First-principles data

compound & space group & case & functional & remark & result \\
\hline
CsSnGaF6 & P1 & uniaxially strained by -3.6% along [001] & GGA-PBEsol & - & theoretical bandgap energy 4.31 eV \\
W2IrRh & P4/mmm & - & optB88-vdW & - & V/N 15.1 A^3/atom \\
CsNa2YCl6 & R3 & - & GGA-PBEsol & - & V/N 29.1 A^3/atom \\
In2CoNiSb2 & R3m & (10-10)-plane biaxial strain: +0.5% & LDA & - & average DOS within approximately ±0.2 eV of the Fermi level 0.403 states/eV per atom \\
FeRuRhGe & F-43m & - & HSE & - & formation energy from the elements -0.58 eV/atom \\
NbAuAl & I4mm & - & GGA-PBEsol & without LO-TO splitting & top zone-centre optical mode 322 cm-1 \\
Mo3Cu2Al3 & P3m1 & - & r²SCAN & - & theoretical bandgap energy 0.00 eV \\
MgHg3Se3Te & P3m1 & - & r²SCAN & - & formation energy from the elements -0.52 eV/atom \\
Mg2ZrIn & C2/m & - & HSE12s & - & V/N 21.4 A^3/atom \\
PdNi2Al & P4/mmm & uniaxially strained by -1.5% along [001] & HSE & without LO-TO splitting & top zone-centre optical mode 291 cm-1 \\
Y2AgP2O & C2/m & - & GGA-PBEsol & - & bulk modulus B_0 100 GPa \\
SrPt3Si2 & P6/mmm & in the unit cell of SrPt3Ga2 & TM & - & average DOS within approximately ±0.2 eV of the Fermi level 0.554 states/eV per atom \\